Simulation summary

- α-cristobalite SiO₂(101) slab bearing 4.9 single silanols (≡Si-OH) per square nanometer of surface, band of the Si-O stretch of OH bonded to Si (mixed with the motion of the slab's own bonds; bend of OH bonded to Si; 3 modes per cell) at the reacting site after the step Hf-O-H* + HfCl4 → Hf-O-HfCl3* + HCl (earlier: HfCl4 binds at O-H and loses Cl as HCl, then H2O replaces the grafted group's Cl with OH, releasing HCl (three times)), computational cell 1.6 nm² in area: DFT (PBEsol) (remark: the product may have lower forms) average interatomic distance in the bonds that stretch 1.626 Å
- LaF₃(0001) surface, reaction LaBr2* + F* + SiBr4(g) → LaBr3* + SiFBr3(g) at a top La atom (originally bonded to 9 F), periodic surface cell, 1.33 nm² in area: rev-vdW-DF2//r2SCAN+rVV10 (remark: not checked against measurements) reaction energy of the ligand's uptake -0.57 eV
- low-density a-InGaZnO₄ (ρ = 5.53 g/cm³), O atom (bonded to 2 In and 1 Ga; 3.20 Å from the defect) at an O vacancy (charge +2; the missing O was bonded to 2 In, 1 Ga and 1 Zn; nearest metals Ga at 2.2 Å, In at 2.3 Å, In at 2.6 Å, Zn at 3.7 Å and Zn at 3.7 Å): r2SCAN meta-GGA (remark: not checked against measurements; a learned potential made the glass; includes a lasting rearrangement of the glass; without the cell's charged background, about 0.2 eV higher per unit of positive charge; with the core hole its sign may differ) O 1s BE shift (initial state only) vs. mean O BE of the defect-free film -0.12 eV, defect-induced initial-state shift in the O 1s binding energy of the same atom -0.01 eV
- amorphous HfO₂ with 6.7 OH per 100 Å² of surface, reaction O-H* + HfCp(NMe2)3 → O-Hf(C5H5)(NMe2)2* + HNMe2 (HfCp(NMe2)3 = (cyclopentadienyl)tris(dimethylamido)hafnium) at a full inhibitor layer of 3-hexyne (bound by hexyne + H* → C6H11*; 2.5 per nm²), less one molecule per cell,, 1.19 nm² supercell, gas pressure 10 Pa: transition-state theory on r2SCAN+rVV10 (remark: not checked against measurements; a spectator ligand has slipped on or left its metal; one patch of a glass that a learned potential made; with estimated vibrations) base-10 logarithm of the reverse rate coefficient in s⁻¹ at 250 °C 12.6
- wurtzite ZnO (space group P63mc), Ga on Zn's site next to Mg on Zn's site, charge +1: r2SCAN meta-GGA net Bader charge of one oxygen atom located 4.6 Å from the centre of the defect -1.27 e, Zn Bader charge (mean of 2 atoms, 4.6 Å from defect centre) 1.27 e
- antipolar orthorhombic Pbca ZrO₂ with a titanium cation fraction of 12.5%, fully relaxed, single Zr₂₈Ti₄O₆₄ SQS: DFT (PBEsol) (remark: not checked against measurements) shortest pseudocubic lattice parameter 4.979 Å, intermediate edge length of the pseudocubic cell 5.039 Å, largest of the three pseudocubic cell lengths 5.212 Å
- bare Mo(110), reaction HexSH → C6H13* + S* + H* (in which further bonds part too; HexSH = hexanethiol), 1.12 nm² cell: RPBE//r2SCAN+rVV10 (remark: not checked against measurements; other bonds change too) adsorbed-product state energy with respect to the isolated reactants -3.03 eV
- 3C-SiC (space group F4̄3m, No. 216), silicon-site iron, charge state 0, 1×10²⁰ defects per cm³: HSE06 (partly with r2SCAN force constants) + T-matrix and Boltzmann transport (remark: the same calculation in r2SCAN missed its lab check; from a small supercell, whose images affect the defect strongly) ⟨τ_ph-def⁻¹⟩ at 2 THz 0.10 ns⁻¹, ⟨τ_ph-def⁻¹⟩ at 3 THz 0.62 ns⁻¹, ⟨τ_ph-def⁻¹⟩ at 4 THz 2.6 ns⁻¹, ⟨τ_ph-def⁻¹⟩ at 6 THz 50 ns⁻¹, ⟨τ_ph-def⁻¹⟩ at 8 THz 130 ns⁻¹, ⟨τ_ph-def⁻¹⟩ at 12 THz 57 ns⁻¹
- gaseous BCl(OiPr), name: chloro(isopropoxo)boron: r2SCAN-D4//ωB97X-D3(BJ) (remark: not checked against measurements) vertical ionisation energy (VIE) 8.22 eV, AIE 6.40 eV, EA_v 0.19 eV, adiabatic EA (anion relaxes to weakly associated fragments) 0.83 eV, vertical detachment energy (VDE) of the anion as a loosely bound fragment complex 3.99 eV
- Sn substituting for Al at the Σ5 (310)[001] symmetric tilt grain boundary in NiAl with the CsCl structure, one solute per 0.78 nm² of boundary area: r2SCAN meta-GGA (remark: not checked against measurements; the host has moments that may be an artifact) Rice-Wang strengthening energy per solute atom (positive = strengthening, negative = embrittling), solute left at its as-cleaved site -0.42 eV, solute-induced change in work of separation, without solute migration to a more stable surface site -0.09 J m-2, free surface segregation energy E_seg (bulk NiAl substitutional reference, solute not moved from its as-cleaved site, exothermic negative) -1.30 eV
- gas-phase oxidative addition Rh(C2H4)(acac) + CH3CH2I → Rh(C2H4)(C2H5)(acac)I, acac: acetylacetonate: transition-state theory with Eckart tunneling on PW6B95-D3(BJ)//ωB97X-D3(BJ) (remark: the same calculation in ωB97M-V missed its lab check on rates; overstated, as the saddle lies below the reactants; may be far slower at low pressure; backside and radical paths weren't searched) log10 rate constant (cm3 molecule-1 s-1, 100 °C, high-P limit) -12.0, log10 rate constant (cm3 molecule-1 s-1, 200 °C, high-P limit) -12.8, log10 rate constant (cm3 molecule-1 s-1, 300 °C, high-P limit) -13.3, log10 rate constant (cm3 molecule-1 s-1, 400 °C, high-P limit) -13.6
- acid hydrolysis of the Si–O bond in the SiO₂ cluster model Si(OH)₂F-OSi(OH)₃ by aqueous H₃O⁺, microsolvated by 3 extra waters, 1 mol/L etchant, associative route: DLPNO-CCSD(T)/CBS//B3LYP-D4 plus ωB97M-V/SMD solvation (remark: this method missed its lab check; probably too high, as the hydronium must stay beside the bond) Gibbs free energy barrier at 25 °C (largest rise from the reactants or any preceding minimum) 91.0 kJ mol⁻¹, log10 of the Eyring rate constant per bond (s⁻¹) at 25 °C and 1 M etchant -3.2
- TS1 structure for attack of H₃PO₄ on Sc(OH)F(H₂O)-OSc(OH)₂(H₂O) (a molecular model of Sc₂O₃) leading to Sc–O cleavage in water, 3 further explicit waters, etchant at 1 mol/L, a path on which the metal first binds the new group; at this point: Sc-O forms: ωB97M-V/SMD//B3LYP-D4 Sc-O Wiberg bond order (bond to the leaving group) 0.52, IAO charge on the central Sc atom 1.51 e, IAO-derived partial atomic charge on the O being displaced -0.83 e, forming-bond Sc–O Wiberg index 0.07
- gaseous TeOCl⁻, anion of: chlorooxotellurium: ωB97M-V//ωB97X-D3(BJ) (remark: a ground state's spin is unsure) GS spin multiplicity 1
- Si(100)-(2×1), with one H on each dimer atom, ordered monolayer of the alkene C8H3F5 (Si-H* + R-CH=CH2 → Si-CH2CH2R*, R = pentafluorophenyl), 3.38 molecules per nm², 2 per cell: rev-vdW-DF2 (remark: this kind of calculation missed its lab check; such tilts were far too large) average tail tilt angle from the surface normal 27 degrees
- clean Cu(111), MoCl5 adsorbed on a full inhibitor layer of 3-hexyne (bound by hexyne → C6H9* + ½ H2; 2.7 per nm²), 1.48 nm² of surface per supercell: transition-state theory on rev-vdW-DF2//r2SCAN+rVV10 (remark: not checked against measurements; with estimated vibrations) Arrhenius desorption activation energy of the intact molecule at 400 °C 1.43 eV, log10 of the rate coefficient for molecular desorption in s⁻¹ at 250 °C 3.9, log10 of the rate coefficient for molecular desorption in s⁻¹ at 400 °C 7.0, log10 of the rate coefficient for molecular desorption in s⁻¹ at 550 °C 8.9
- fluorine incorporated in place of oxygen in an amorphous Ga-Zn-O network (Ga-to-Zn ratio of 1 to 2), on a host O site, original nearest neighbours Ga (1.83 Å), Ga (1.85 Å) and Zn (1.99 Å): r2SCAN meta-GGA (remark: a learned potential made the glass; not checked against measurements; one site in one model) transition level (+/-) below E_c -0.67 eV
- SiH₄ on bare beta-Si₃N₄(101̄0), coverage 0.76 per nm², reacted: split into SiH3 (on N) and H (on Si), 1 Si-H bond opened: RPBE-D3//r2SCAN+rVV10 (remark: not checked against measurements; other products may be lower) E_ads for reactive adsorption from the gas phase (negative if exothermic) -3.32 eV
- 4H-SiC (P63mc) with B on 6.25% of the Si sites (3.0×10²¹ cm⁻³), periodic array of neutral dopants, site beside 4 C (hexagonal), at the undoped r2SCAN lattice, site symmetry 3m, no spin-orbit coupling: LAK on r2SCAN geometries (remark: the same calculation in HSE06 missed its lab check; another form is close in energy, and other methods may prefer it) calculated change in E_g on adding as many holes to the undoped host in jellium 0.077 eV, conductivity effective mass of the undoped host with an equal hole concentration in jellium 1.13 m₀, unscreened plasma energy of the pristine host with as many holes and a uniform compensating background charge 1.92 eV
- a-Al₂O₃ functionalized with OH at 7.2 groups/nm², C atom (bonded to 3 H and C) of intact adsorbed Si(nPr)Cl3, adsorbed at an areal density of 0.90/nm²: HSE06 ΔSCF on r2SCAN+rVV10 geometries (remark: its lab check passed, but had no case like this; one small patch, and a learned potential made the glass; the surface is metastable, as it has a lower form; at best metastable, as a reacted form is lower; a bond of the surface opens) C 1s XPS binding energy referred to the vacuum level of the surface before adsorption and calibrated to a single measured peak 289.79 eV
- α-Ge, carbon–vacancy pair, net magnetization 2 μB (q = -2), 1 μB (q = -3): HISS + one-dimensional multiphonon theory with HSE06 coupling (remark: the spin is unsure; from an extrapolated curve; such values missed their lab check badly, and real capture can be far faster) direct multiphonon electron capture cross-section at 300 K, charge state -2 8.8e-17 cm²
- Ta(CH₃)₂(NH₃)Cl₂* → Ta(CH₃)(NH₃)Cl₂* + CH₃* on TaN(101̄1) (ε phase, N-term.): optB88-vdW//rev-vdW-DF2 (remark: this method puts whole depositions too far uphill) reaction energy with each species adsorbed separately -0.64 eV
- amorphous In-Ga-Zn oxide (In:Ga:Zn = 5:1:6), H atom (neighbours Ga at 1.65 Å (which has 3 O), In at 1.88 Å (4 O); nearest O at 2.72 and 2.77 Å) at an O vacancy holding two H (charge +1; as two H on metals; the missing O was bonded to 2 In and 1 Ga; nearest metals Ga at 1.7 Å, In at 2.1 Å, Zn at 3.1 Å, In at 3.3 Å and Zn at 3.3 Å): HSE06 on r2SCAN geometries (remark: a learned potential made the glass; the structure isn't a minimum in HSE06; this form is never the stable one in HSE06) ¹H Fermi contact hyperfine coupling 2.5 MHz, principal ¹H hyperfine coupling constant of least magnitude -0.3 MHz, intermediate-magnitude principal value of the ¹H hyperfine tensor 0.5 MHz, ¹H hyperfine interaction along the principal axis of strongest coupling 7.5 MHz
- a free-standing (100) film of 6 cation layers cut from brookite (Pbca) TiO2, indexed on a 9.2 × 5.4 × 5.1 Å cell, with 1 NH3 taken up on each face per 28 Å² cell: one-shot HSE06 on r2SCAN+rVV10 orbitals and geometries (remark: not checked against measurements) γ_surf (mean of both faces, relative to the crystal and free NH3 at 0 K) 0.28 J m-2, adsorption energy per NH₃ relative to the bare film (negative if favorable) -1.208 eV